Calculated properties

HSE gives magnesium replacing gallium (MgGa) in β-Ga$_{2}$O$_{3}$ (Ga sublattice position coordinated by 6 O atoms, mean separation 2.00 Å, total spin magnetization 2 μB (charge state +1), 1 μB (charge state 0), metastable state of the 0 defect) (remark: the carrier changes its orbital on the way; the host also self-traps holes; from an extrapolated curve; such barriers missed their lab check, and real ones can be far lower) a classical capture barrier from the configuration-coordinate curves (hole capture at charge 0) of 0.10 eV and a Marcus capture barrier (hole capture at charge 0) of 0.10 eV.
r²SCAN gives the γ-line for a rigid shift of 1/6[11$\bar{2}$] on the (111) plane of GaP (F$\bar{4}$3m) (slip between the narrowly spaced planes (glide set), 3% out-of-plane compression, p–V-type work against that constant normal stress counted) (remark: not checked against measurements) a unstable stacking fault energy (relaxed only along the normal) of 1582 mJ/m², a fraction of the slip at the energy's maximum (relaxed only along the normal) of 0.5, a greatest restoring stress (relaxed only along the normal) of 23.31 GPa and a fault energy after the whole slip (relaxed only along the normal) of 69.8 mJ/m².
GGA-PBEsol gives Al-doped anatase TiO$_{2}$ with 2 Al substituting for Ti and 1 oxygen vacancy per 8 formula units (single quasi-random supercell, zero stress) (remark: the same calculation in r2SCAN+rVV10 missed its lab check; the anatase cell is partly reconstructed; these methods wrongly put other TiO2 phases below rutile) an energy relative to the rutile phase of -70.0 meV per formula unit.
ωB97M-V//PBE0-D3(BJ) predicts that gaseous [V(OEt)4]2 (remark: a ground state's spin is unsure) has a ground-state spin multiplicity of 3.
GGA-PBEsol gives the Ag impurity on the (111) surface of Cu (Fm$\bar{3}$m) (Ag substituting for an edge Cu atom of the close-packed B-type step (triangular microfacet) on unreconstructed vicinal (332), terrace width 11.7 Å, one Ag per 7.6 Å of step) (remark: converged only to about 0.04 eV) a change in the work function from the clean surface's of -0.02 eV.
rev-vdW-DF2 gives Rh(cyclo[CCHCHCHCH])(CH2CHCHCH2) adsorbed on Rh(111) a net Bader charge on the adsorbate of -0.16 e, a work function change on adsorption (one adsorbate per 1.57 nm²) of -0.99 eV and a highest harmonic wavenumber of the adsorbate of 3112 cm-1.
RPBE//r2SCAN+rVV10 predicts that fluorinated monoclinic ZrO$_{2}$(001) with 7.5 bridging fluorine atoms per nm², after adsorbing 0.9 HF molecules per nm² (1.07 nm² surface cell) has a shift of the vacuum level from the unmodified surface (against the potential deep in the slab) of 0.05 eV.
r²SCAN predicts that a Zn atom (bonded to 4 O; 3.24 Å from the defect) at an O vacancy holding one H (charge -1; as H on metal; the missing O was bonded to 1 Ga and 3 Zn; nearest metals Ga at 1.7 Å, Zn at 2.0 Å, Zn at 2.5 Å, Zn at 2.6 Å and Zn at 3.3 Å) in amorphous InGaZnO_x (In/Ga/Zn molar ratio 1/1/4) (remark: such values missed their lab check; a learned potential made the glass; it may ionize in a larger cell; metals trap two of the electrons, and in HSE06 such forms are almost never as stable as charge +1; includes a lasting rearrangement of the glass) has a quadrupole coupling C_Q of ⁶⁷Zn of -20.1 MHz and a field-gradient asymmetry η of 0.21.
rev-vdW-DF2 gives an ordered monolayer of the phosphonic acid C12H27O3P (R-PO(OH)2 → RPO3H* + ½ H2, R = dodecyl) on Co(0001) (clean surface) (areal density 3.81 nm⁻², 1-molecule supercell) (remark: this kind of calculation missed its lab check; such tilts were far too large) a tilt of the tails from the surface normal of 52 degrees.
r2SCAN ΔSCF on r2SCAN+rVV10 geometries predicts that a C atom (bonded to 3 H and Si; C-Si 1.85 Å) of intact adsorbed SiMe2(NMe2)2 on bare alpha-Al$_{2}$O$_{3}$ (0001) (coverage = 0.73/nm2) (remark: not checked against measurements; at best metastable, as a reacted form is lower) has a core-level C 1s binding-energy shift (relative to C bonded to 3 H and Si in gaseous SiMe2(NMe2)2) of 0.02 eV, an initial-state part of the C 1s shift (relative to C bonded to 3 H and Si in gaseous SiMe2(NMe2)2) of 0.94 eV and a final-state (screening) part of the C 1s shift (relative to C bonded to 3 H and Si in gaseous SiMe2(NMe2)2) of -0.92 eV.
harmonic transition-state theory on r2SCAN+rVV10//rev-vdW-DF2 gives SiCl$_{2}$I$_{2}$* → SiCl$_{2}$I* + I* on the Si/Ti-terminated C54-TiSi$_{2}$(131) surface (lattice parameters a < b < c) (remark: the same calculation in rev-vdW-DF2 missed its lab check on barriers; an adsorbate has partly split; it probably has a faster way to split) a log10 of the forward rate constant in s⁻¹ (200 °C) of 12.2, a log10 of the forward rate constant in s⁻¹ (300 °C) of 12.2 and a log10 of the forward rate constant in s⁻¹ (400 °C) of 12.2.
DLPNO-CCSD(T)/CBS//B3LYP-D4 plus ωB97M-V/SMD solvation predicts that the aqueous cleavage of the Si-O bond of Si(OH)3-OSiH3 (a cluster model of SiO2) by acid hydrolysis with H3O⁺ (no further explicit waters, etchant at 1 mol/L, associative path) (remark: this method missed its lab check; with so few waters the separated reactants lie too high, so the etchant seems too reactive) has a Gibbs energy barrier at 25 °C (largest rise from the reactants or any minimum reached first) of 79.7 kJ/mol and a log10 of the Eyring rate per bond in s⁻¹ (25 °C, 1 mol/L of etchant) of -1.2.
ωB97M-V/C-PCM//B3LYP-D4 gives the aqueous cleavage of the Si-O bond of Si(OSiH3)2(CH3)-OSiH3 (a cluster model of a low-k organosilicate) by water (helped by H3PO4) (3 further explicit waters, etchant at 1 mol/L, an alternative to the lowest path found, direct path with no adduct) (remark: this method missed its lab check) a Gibbs energy barrier at 25 °C (largest rise from the reactants or any minimum reached first) of 116.7 kJ/mol.
rev-vdW-DF2 predicts that ZrCl4 adsorbed on bare NiAl(110) (coverage 1.08 per nm², intact) has a shortest bond from adsorbate Zr to surface Ni of 2.40 Å.
HSE06 on r2SCAN geometries gives an H atom (neighbours Ga at 1.53 Å (which has 3 O); nearest O at 2.14 and 2.80 Å) at an O vacancy holding one H (charge -1; as H on metal; the missing O was bonded to 1 Ga and 2 Zn; nearest metals Zn at 1.6 Å, Ga at 1.6 Å, Zn at 2.2 Å, Zn at 2.6 Å and In at 3.3 Å) in amorphous In-Ga-Zn oxide (In:Ga:Zn = 2:1:1) (remark: such values missed their lab check, which had only other elements; a learned potential made the glass; the structure isn't a minimum in HSE06; it may ionize in a larger cell; metals trap two of the electrons, and in HSE06 such forms are almost never as stable as charge +1) a quadrupole coupling C_Q of ²H of 0.079 MHz and a field-gradient asymmetry η of 0.12.
GGA-PBEsol gives AlN (wurtzite), Li content 16.7% and Ta content 16.7% of cation sites (fully relaxed, single Al$_{32}$Li$_{8}$Ta$_{8}$N$_{48}$ SQS, single domain) (remark: not checked against measurements; functionals disagree widely) a piezoelectric constant e33 of 4.28 C/m².
optB86b-vdW on r2SCAN geometries predicts that lithium impurity atoms dissolved in HfN (Fm$\bar{3}$m) (Δμ$_{i}$ ≤ 0 and vacancy E$_{f}$ ≥ 0 as the only bounds on the rich limits, no limits from other compounds) (remark: not checked against measurements) has an equilibrium activation energy of diffusion as an interstitial, from its most stable site (Hf-rich) of 5.94 eV and an equilibrium activation energy of diffusion as an interstitial, from its most stable site (N-rich) of 7.60 eV.
ωB97M-V//ωB97X-D3(BJ) predicts that the gas-phase DEA channel C$_{2}$F$_{5}$COF + e⁻ → C$_{2}$F$_{5}$⁻ + FCO (parent molecule: pentafluoropropionyl fluoride) (remark: not checked against measurements) has a thermochemical threshold energy at 0 K of 1.80 eV.
r²SCAN predicts that an O atom (bonded to 3 In at 2.09 to 2.24 Å) in amorphous InGaZnO_x (In/Ga/Zn molar ratio 2/1/2) (melt-quench model no. 3, without defects) (remark: such values missed their lab check; a learned potential made the glass; the sign means little, as η is near 1) has a quadrupole coupling C_Q of ¹⁷O of 3.95 MHz and a field-gradient asymmetry η of 0.98.
r2SCAN+rVV10 predicts that wurtzite Al$_{0.67}$Sc$_{0.33}$N alloyed with Ga at 16.7% of the cation sites ((0001) epitaxial film, -3% biaxial strain, alloy modeled by one Al$_{24}$Sc$_{16}$Ga$_{8}$N$_{48}$ SQS, polarization reversal of 48 formula units along the lowest path found without constraints) has a volume per cation site (at the transition state) of 23.28 Å³, a c/a ratio (at the transition state) of 1.685 and a calculated band gap (at the transition state) of 3.56 eV.
transition-state theory on rev-vdW-DF2//r2SCAN+rVV10 predicts that the reaction Ru(EtCp)2 → C14H17Ru* + H* (by C-H scission; Ru(EtCp)2 = bis(ethylcyclopentadienyl)ruthenium) at a full inhibitor layer of butanethiol (bound by BuSH → C4H9S* + ½ H2; 5.7 per nm²), less one molecule per cell, on bare Ru(0001) (1.57 nm² cell, gas at 10 Pa) (remark: not checked against measurements; an unconfirmed saddle; with estimated vibrations) has a Arrhenius activation energy of the reaction from the adsorbed state (250 °C) of 0.85 eV, a log10 of the rate constant of the reaction from the adsorbed state in s⁻¹ (250 °C) of 4.7, a log10 of the reverse rate constant in s⁻¹ (250 °C) of 9.1 and a log10 of the reaction probability per collision (250 °C) of -8.8.
GGA-PBEsol gives wurtzite GaN alloyed with Gd at 8.33% of the cation sites ((0001) growth plane, -1% biaxial strain, disorder represented by a single quasi-random Ga$_{44}$Gd$_{4}$N$_{48}$ supercell) (remark: the same calculation in r2SCAN+rVV10 missed its lab check) an optical permittivity perpendicular to c of 6.07 and an optical permittivity along c of 6.31.
PBEsol ΔSCF on HSE06 geometries gives the mean line of the regular O atoms inside the amorphous SiO2 in a stack of nitrided SiO2 on Si(110) (remark: one small model of the interface) a core-level O 1s binding energy (from the valence band maximum of Si, calibrated to one measured line) of 532.49 eV.
transition-state theory on optB88-vdW//r2SCAN+rVV10 predicts that the reaction Hf(NMe2)4 → C8H23HfN4* + H* (by C-H scission; Hf(NMe2)4 = tetrakis(dimethylamido)hafnium) at a full inhibitor layer of pyridine (bound by pyridine → C5H4N* + ½ H2; 4.6 per nm²) on bare (110) face of molybdenum (A = 1.54 nm², P = 10 Pa) (remark: not checked against measurements; a product has no bond to the surface, and might desorb; with estimated vibrations) has a log10 of the reverse rate constant in s⁻¹ (250 °C) of 0.9.